Relaxed structures from a DFT study of As on Al's site at the Al core of the perfect 60° dislocation in AlAs (F-43m)

They can include metastable forms and reference structures, such as a clean host or a free molecule. Learned potentials proposed many of the starting structures, and made any amorphous part.

The defect in the dipole's cell (Al287As289, charge +2, net moment 2 μB), relaxed in r2SCAN:
576
Lattice="18.933 -19.7561 -0.9002 22.6942 19.7561 0.4501 0 0 16.0645" pbc="T T T"
As 24.886 -0.43 -0.227
As 23.034 -3.699 -0.007
Al 18.337 -2.872 -0.02
Al 25.348 -2.866 -0.006
Al 23.199 -6.164 0.123
As 16.087 -3.741 0.076
As 30.375 -3.438 0.131
As 20.666 -16.867 0.202
Al 23.03 -16.025 0.199
As 23.2 -13.559 0.228
Al 25.556 -12.76 0.243
As 25.619 -10.271 0.217
Al 20.94 -9.45 0.213
As 20.888 -6.986 0.15
As 27.976 -6.912 0.181
Al 16.267 -6.197 0.218
Al 30.318 -5.999 0.233
Al 16.132 -16.062 0.261
As 16.288 -13.607 0.324
Al 18.589 -12.749 0.26
As 18.635 -10.288 0.263
Al 27.961 -9.431 0.256
As 11.179 -0.694 0.346
Al 14.067 -9.528 0.379
As 14.017 -7.097 0.374
Al 11.635 -3.084 0.402
Al 32.917 -2.806 0.408
As 11.773 -10.33 0.516
Al 9.452 -6.4 0.621
As 33.639 -0.418 0.559
As 40.508 -0.442 0.587
Al 36.02 0.416 0.596
As 7.132 -7.066 0.729
As 9.446 -4.006 0.746
As 36.516 2.843 0.778
Al 5.146 -2.846 0.869
Al 34.476 7.01 0.909
Al 8.146 0.366 1.005
Al 1.235 0.453 1.038
Al 32.199 3.906 0.987
As 32.152 6.311 1.032
As 5.737 -0.425 1.053
As 8.849 2.764 1.125
Al 29.835 10.274 1.114
As 11.328 6.027 1.247
Al 27.562 7.099 1.206
As 13.673 9.461 1.246
As 27.529 9.519 1.211
Al 11.347 3.494 1.269
As 25.321 6.181 1.325
Al 13.666 6.948 1.31
As 20.68 9.452 1.337
Al 16.025 10.275 1.309
Al 22.986 10.293 1.311
As 16.094 12.755 1.297
As 23.04 12.753 1.329
Al 18.453 13.564 1.343
Al 25.342 13.612 1.289
As 29.936 3.099 1.38
Al 25.468 3.735 1.419
As 18.413 6.161 1.381
Al 20.725 6.991 1.377
As 18.667 16.027 1.39
As 25.524 16.07 1.361
Al 21.039 16.884 1.404
As 16.257 2.857 1.45
As 23.221 2.861 1.487
Al 18.574 3.699 1.476
As 14.438 -0.502 1.605
As 21.357 -0.438 1.723
Al 16.697 0.413 1.656
Al 23.623 0.424 1.712
As 28.362 -0.357 1.794
As 19.519 -3.711 2.008
As 26.648 -3.613 2.046
Al 21.804 -2.875 1.97
As 24.415 -6.957 2.146
Al 19.707 -6.169 2.15
Al 14.939 -2.913 2.076
Al 29.027 -2.778 2.096
Al 19.548 -16.029 2.218
Al 22.049 -12.73 2.236
As 22.111 -10.262 2.222
Al 24.44 -9.439 2.215
As 17.423 -7.013 2.226
Al 26.745 -6.11 2.167
As 17.223 -16.906 2.254
As 19.724 -13.569 2.261
Al 15.184 -12.765 2.346
As 29.122 -10.315 2.28
Al 17.487 -9.468 2.274
As 31.485 -6.89 2.272
As 15.204 -10.323 2.376
Al 12.877 -6.332 2.4
Al 33.873 -6.152 2.398
As 12.777 -3.911 2.37
As 34.052 -3.679 2.426
Al 10.627 -9.551 2.543
Al 36.484 -2.877 2.5
Al 32.77 0.646 2.547
As 10.602 -7.144 2.602
As 37.073 -0.458 2.594
Al 39.43 0.417 2.6
As 30.282 0.942 2.552
Al 6.035 -6.233 2.76
Al 8.408 -3.145 2.78
Al 35.507 3.751 2.815
As 6.102 -3.792 2.858
As 35.581 6.184 2.895
As 2.309 -0.404 3.046
As 33.203 3.02 2.972
As 8.894 -0.732 3.07
Al 4.68 0.457 3.069
As 5.239 2.882 3.106
Al 7.662 3.643 3.13
Al 31.012 7.112 3.055
As 30.992 9.52 3.101
As 7.783 6.13 3.156
As 28.695 6.415 3.219
Al 10.152 6.92 3.233
Al 12.51 10.339 3.236
Al 26.402 10.316 3.243
As 12.663 2.792 3.332
Al 28.724 4.027 3.294
As 14.889 6.15 3.34
Al 24.174 7.011 3.338
As 17.196 9.452 3.329
As 24.12 9.461 3.312
Al 19.527 10.275 3.346
As 26.427 12.755 3.282
Al 21.922 13.582 3.348
As 26.611 2.89 3.421
Al 15.018 3.677 3.424
As 21.89 6.162 3.389
Al 17.226 6.98 3.378
As 19.594 12.74 3.352
As 22.133 16.042 3.407
Al 24.466 16.922 3.387
Al 13.236 0.399 3.524
As 19.772 2.864 3.506
Al 22.055 3.707 3.483
As 17.895 -0.434 3.706
Al 20.171 0.421 3.704
Al 27.021 0.458 3.724
As 24.788 -0.434 3.755
As 11.163 -0.836 3.876
As 23.026 -3.704 4.005
Al 18.347 -2.869 3.998
Al 25.335 -2.855 4.014
Al 23.195 -6.166 4.139
As 16.102 -3.743 4.096
As 20.661 -16.869 4.22
Al 23.027 -16.026 4.216
As 23.2 -13.56 4.244
As 25.62 -10.27 4.232
Al 20.939 -9.451 4.228
As 20.884 -6.988 4.164
As 27.976 -6.907 4.197
Al 16.274 -6.196 4.236
As 30.382 -3.425 4.168
Al 16.133 -16.063 4.274
As 16.289 -13.608 4.338
Al 25.556 -12.761 4.257
Al 18.588 -12.749 4.275
As 18.633 -10.288 4.277
Al 27.961 -9.428 4.269
Al 30.318 -5.991 4.255
Al 14.077 -9.511 4.4
As 14.022 -7.082 4.402
Al 11.612 -3.185 4.394
Al 32.932 -2.777 4.421
As 11.785 -10.303 4.53
Al 9.445 -6.415 4.635
As 33.634 -0.394 4.566
As 40.479 -0.437 4.616
Al 36.005 0.41 4.601
As 7.126 -7.07 4.747
As 9.408 -4.022 4.758
As 36.526 2.835 4.794
Al 5.156 -2.847 4.897
Al 34.49 7.042 4.92
Al 32.148 3.979 5.01
As 32.171 6.375 5.032
As 5.748 -0.423 5.086
Al 8.151 0.386 5.106
Al 1.217 0.452 5.058
As 8.854 2.777 5.147
Al 29.833 10.272 5.136
Al 30.224 0.989 5.278
As 29.848 3.355 5.279
Al 11.357 3.51 5.309
As 11.329 6.036 5.266
As 25.318 6.189 5.345
Al 13.669 6.951 5.33
Al 27.556 7.118 5.266
As 13.675 9.463 5.264
As 27.523 9.533 5.252
Al 16.025 10.281 5.329
Al 22.989 10.291 5.329
As 16.091 12.764 5.321
As 23.045 12.751 5.347
Al 25.346 13.612 5.307
Al 25.457 3.742 5.414
As 18.414 6.157 5.399
Al 20.726 6.988 5.393
As 20.683 9.45 5.354
Al 18.451 13.568 5.362
As 18.656 16.033 5.414
As 25.532 16.069 5.381
Al 21.031 16.885 5.422
As 16.256 2.854 5.467
As 23.213 2.862 5.507
Al 18.573 3.695 5.492
As 14.401 -0.509 5.604
As 28.257 -0.332 5.739
Al 16.67 0.406 5.664
Al 23.626 0.427 5.743
As 21.36 -0.436 5.751
As 19.523 -3.711 6.027
Al 21.807 -2.874 5.987
As 26.627 -3.639 6.057
Al 14.927 -2.918 6.076
Al 28.964 -2.72 6.083
Al 19.541 -16.032 6.235
As 22.105 -10.267 6.238
Al 24.435 -9.447 6.231
As 17.427 -7.012 6.244
As 24.405 -6.969 6.161
Al 19.71 -6.169 6.166
Al 26.732 -6.121 6.184
As 17.213 -16.908 6.272
As 19.72 -13.572 6.277
Al 22.045 -12.735 6.252
As 29.122 -10.311 6.296
Al 17.491 -9.467 6.292
As 31.484 -6.886 6.29
Al 15.185 -12.764 6.359
As 15.21 -10.324 6.39
Al 12.867 -6.306 6.421
Al 33.866 -6.13 6.42
As 12.753 -3.877 6.404
As 34.03 -3.65 6.462
Al 36.465 -2.87 6.524
Al 32.495 0.699 6.482
Al 10.628 -9.549 6.56
As 10.6 -7.14 6.62
As 37.004 -0.445 6.637
Al 39.388 0.419 6.63
Al 6.046 -6.221 6.78
Al 8.444 -3.11 6.811
Al 35.486 3.762 6.81
As 6.135 -3.779 6.879
As 33.2 3.024 6.937
As 35.584 6.193 6.902
As 9.088 -0.74 7.077
As 2.299 -0.408 7.057
Al 4.663 0.458 7.086
As 5.237 2.883 7.122
Al 31.018 7.107 7.073
As 30.993 9.517 7.123
Al 7.662 3.652 7.152
As 7.782 6.136 7.173
As 12.671 2.756 7.344
Al 28.73 3.979 7.303
As 28.709 6.381 7.271
Al 10.152 6.925 7.252
As 17.197 9.45 7.345
As 24.122 9.464 7.333
Al 12.509 10.343 7.252
Al 26.399 10.335 7.274
As 26.434 12.771 7.306
As 26.586 2.928 7.442
Al 15.01 3.667 7.439
As 14.89 6.143 7.357
As 21.888 6.163 7.408
Al 17.226 6.977 7.395
Al 24.171 7.012 7.358
Al 19.529 10.272 7.362
As 19.595 12.738 7.367
Al 21.923 13.579 7.364
As 22.13 16.039 7.42
Al 24.462 16.917 7.402
As 19.769 2.862 7.524
Al 22.051 3.709 7.501
Al 13.196 0.324 7.552
As 17.881 -0.436 7.714
Al 20.159 0.418 7.719
Al 27.076 0.525 7.704
As 24.845 -0.416 7.78
As 23.029 -3.698 8.023
Al 18.338 -2.871 8.012
Al 25.339 -2.851 8.024
As 16.088 -3.739 8.108
As 20.66 -16.869 8.234
Al 23.026 -16.026 8.232
As 25.617 -10.273 8.248
Al 20.939 -9.452 8.245
As 20.886 -6.987 8.182
As 27.97 -6.915 8.211
Al 23.196 -6.164 8.155
As 30.342 -3.423 8.161
Al 16.117 -16.064 8.288
As 23.198 -13.561 8.26
Al 18.585 -12.75 8.291
Al 25.554 -12.762 8.275
As 18.633 -10.289 8.295
Al 27.959 -9.432 8.286
Al 16.27 -6.194 8.25
Al 30.305 -5.983 8.263
As 16.284 -13.608 8.355
Al 14.072 -9.522 8.41
As 14.02 -7.091 8.406
Al 11.636 -3.082 8.435
Al 32.867 -2.736 8.443
As 11.18 -0.691 8.378
As 11.78 -10.319 8.544
As 40.485 -0.441 8.62
As 33.413 -0.302 8.571
Al 35.87 0.442 8.617
Al 9.454 -6.398 8.655
As 7.135 -7.063 8.766
As 9.448 -4.004 8.779
As 36.499 2.847 8.8
Al 5.15 -2.848 8.904
Al 34.483 7.022 8.931
Al 8.15 0.365 9.039
Al 32.183 3.922 8.985
As 32.167 6.327 9.046
As 5.742 -0.428 9.087
Al 1.221 0.452 9.07
As 8.85 2.764 9.158
As 29.919 3.133 9.216
Al 29.838 10.277 9.153
Al 11.349 3.495 9.301
As 11.329 6.027 9.278
Al 13.666 6.949 9.342
Al 27.557 7.125 9.282
As 13.674 9.463 9.278
As 27.527 9.54 9.274
Al 16.024 10.282 9.342
Al 22.989 10.291 9.348
As 16.092 12.766 9.33
Al 25.345 13.608 9.332
Al 25.446 3.749 9.443
As 18.416 6.159 9.417
As 25.318 6.196 9.369
Al 20.728 6.989 9.413
As 20.683 9.449 9.372
As 23.044 12.75 9.365
Al 18.452 13.569 9.375
As 18.659 16.031 9.423
As 25.529 16.065 9.397
Al 21.032 16.882 9.436
As 16.259 2.856 9.485
As 23.208 2.861 9.527
Al 18.576 3.697 9.512
As 14.439 -0.503 9.639
Al 16.699 0.412 9.692
Al 23.626 0.425 9.744
As 21.359 -0.437 9.762
As 28.259 -0.369 9.762
As 19.519 -3.711 10.041
Al 21.804 -2.875 10.002
As 26.622 -3.652 10.073
Al 14.939 -2.914 10.109
Al 28.968 -2.763 10.114
Al 30.219 0.93 10.128
Al 19.537 -16.032 10.247
Al 24.433 -9.45 10.247
As 24.402 -6.973 10.177
Al 19.708 -6.169 10.182
Al 26.729 -6.131 10.198
As 17.208 -16.906 10.282
As 19.718 -13.572 10.292
Al 22.044 -12.736 10.268
As 22.104 -10.269 10.255
As 29.122 -10.315 10.31
Al 17.489 -9.466 10.307
As 17.424 -7.011 10.258
As 31.482 -6.883 10.296
Al 15.187 -12.758 10.377
As 15.207 -10.318 10.408
Al 12.875 -6.335 10.432
Al 33.865 -6.126 10.423
As 12.776 -3.913 10.403
As 34.031 -3.643 10.445
Al 36.467 -2.864 10.527
Al 10.627 -9.559 10.574
As 10.601 -7.151 10.635
As 37.001 -0.435 10.596
Al 39.385 0.421 10.618
Al 32.66 0.684 10.749
Al 6.037 -6.236 10.797
Al 8.409 -3.147 10.815
Al 35.512 3.771 10.837
As 6.104 -3.796 10.893
As 35.587 6.199 10.923
As 33.222 3.051 10.973
As 8.896 -0.734 11.104
As 2.31 -0.403 11.071
Al 4.681 0.457 11.098
As 5.238 2.882 11.137
Al 31.028 7.091 11.079
As 30.993 9.502 11.136
Al 7.662 3.643 11.162
Al 28.773 3.93 11.229
As 7.783 6.129 11.188
As 28.728 6.334 11.256
Al 10.152 6.92 11.264
Al 12.508 10.344 11.265
Al 26.405 10.31 11.305
As 26.429 12.751 11.33
As 12.662 2.79 11.365
As 26.611 2.904 11.442
As 14.888 6.149 11.372
As 21.892 6.16 11.429
Al 17.225 6.98 11.409
Al 24.175 7.012 11.381
As 17.196 9.452 11.358
As 24.121 9.461 11.354
Al 19.526 10.275 11.377
As 19.595 12.74 11.381
Al 21.922 13.582 11.38
As 22.134 16.041 11.435
Al 24.466 16.923 11.417
As 19.774 2.862 11.545
Al 15.017 3.675 11.457
Al 22.057 3.706 11.524
Al 13.234 0.395 11.557
As 17.9 -0.435 11.743
Al 20.178 0.419 11.744
Al 27.038 0.484 11.724
As 24.814 -0.437 11.796
As 11.163 -0.839 11.916
As 23.024 -3.706 12.038
Al 18.347 -2.871 12.032
Al 25.335 -2.868 12.04
As 16.101 -3.745 12.129
As 20.657 -16.867 12.247
Al 23.025 -16.027 12.246
As 20.883 -6.989 12.197
As 27.974 -6.917 12.227
Al 23.193 -6.169 12.171
As 30.367 -3.427 12.185
Al 16.131 -16.061 12.308
As 23.198 -13.561 12.275
Al 25.555 -12.763 12.288
Al 18.587 -12.749 12.309
As 18.632 -10.289 12.311
As 25.618 -10.274 12.263
Al 20.938 -9.453 12.261
Al 27.961 -9.434 12.301
Al 16.272 -6.199 12.269
Al 30.314 -5.992 12.28
As 16.287 -13.606 12.371
Al 14.071 -9.518 12.432
As 14.019 -7.088 12.434
Al 11.61 -3.189 12.428
Al 32.918 -2.777 12.46
As 11.779 -10.318 12.563
As 40.476 -0.434 12.62
Al 36.013 0.421 12.649
Al 9.444 -6.422 12.668
As 33.649 -0.395 12.669
As 7.125 -7.086 12.781
As 9.407 -4.029 12.791
As 36.52 2.847 12.827
Al 5.156 -2.846 12.929
Al 32.182 3.933 13.015
Al 34.485 7.024 12.952
As 5.749 -0.422 13.116
Al 8.152 0.386 13.138
Al 1.214 0.455 13.076
As 32.166 6.333 13.068
As 8.853 2.777 13.179
As 29.916 3.121 13.206
Al 29.836 10.254 13.168
Al 11.355 3.51 13.34
As 11.327 6.036 13.297
Al 27.595 7.039 13.307
As 13.673 9.464 13.292
As 27.541 9.472 13.293
As 16.09 12.767 13.337
Al 25.342 13.618 13.342
Al 25.477 3.738 13.448
As 18.411 6.157 13.43
As 25.329 6.181 13.385
Al 13.668 6.951 13.36
Al 20.722 6.989 13.426
As 20.678 9.45 13.387
Al 16.023 10.283 13.354
Al 22.983 10.293 13.364
As 23.043 12.752 13.381
Al 18.449 13.571 13.387
As 18.658 16.036 13.43
As 25.531 16.074 13.414
Al 21.032 16.887 13.446
As 16.254 2.852 13.5
As 23.232 2.857 13.546
Al 18.571 3.695 13.527
As 14.4 -0.512 13.637
Al 16.669 0.404 13.697
As 21.383 -0.434 13.792
As 28.274 -0.385 13.762
Al 23.655 0.424 13.784
Al 30.311 0.846 13.878
Al 21.81 -2.875 14.022
As 19.525 -3.71 14.061
As 26.625 -3.659 14.088
Al 14.925 -2.922 14.109
Al 28.973 -2.778 14.126
As 24.403 -6.974 14.193
Al 19.71 -6.168 14.199
Al 26.731 -6.137 14.213
As 17.22 -16.905 14.304
Al 19.545 -16.031 14.267
As 19.721 -13.572 14.309
Al 22.047 -12.735 14.285
As 22.105 -10.268 14.271
As 29.121 -10.313 14.329
Al 17.49 -9.467 14.325
Al 24.434 -9.451 14.263
As 17.426 -7.012 14.277
As 31.486 -6.891 14.315
Al 15.187 -12.763 14.394
As 15.209 -10.325 14.424
Al 33.872 -6.15 14.444
As 12.751 -3.883 14.436
Al 12.862 -6.314 14.453
As 34.051 -3.676 14.473
Al 36.485 -2.877 14.548
Al 10.624 -9.563 14.593
As 37.069 -0.456 14.647
As 10.596 -7.153 14.653
Al 39.429 0.417 14.652
Al 32.685 0.66 14.686
Al 6.044 -6.223 14.808
Al 8.442 -3.111 14.843
As 6.134 -3.781 14.91
Al 35.505 3.766 14.856
As 35.584 6.194 14.942
As 33.212 3.033 14.994
As 9.086 -0.741 15.11
As 2.296 -0.402 15.08
Al 4.661 0.46 15.113
Al 31.028 7.078 15.105
As 5.236 2.884 15.152
Al 7.661 3.652 15.184
As 7.782 6.136 15.205
As 30.989 9.49 15.156
Al 28.82 3.79 15.306
As 28.762 6.228 15.308
Al 10.152 6.924 15.285
Al 12.51 10.339 15.283
Al 26.401 10.325 15.289
As 26.433 12.764 15.331
As 12.669 2.756 15.376
As 14.887 6.143 15.388
As 21.887 6.162 15.438
Al 17.222 6.978 15.424
Al 24.17 7.008 15.389
As 17.193 9.451 15.372
As 24.121 9.461 15.363
Al 19.524 10.275 15.392
As 19.591 12.741 15.395
Al 21.918 13.583 15.394
As 22.128 16.043 15.448
Al 24.459 16.924 15.432
As 26.614 2.894 15.474
Al 15.007 3.667 15.471
Al 22.057 3.708 15.532
Al 13.194 0.323 15.583
As 19.773 2.862 15.555
As 17.881 -0.437 15.744
Al 20.16 0.418 15.748
Al 27.125 0.503 15.75
